With r²SCAN+U, we obtain for TlPu2Cl6 [C2/m] a Tl-site Vzz of 1.03 ×10²¹ V/m² and an EFG asymmetry parameter η at the Tl site of 0.49.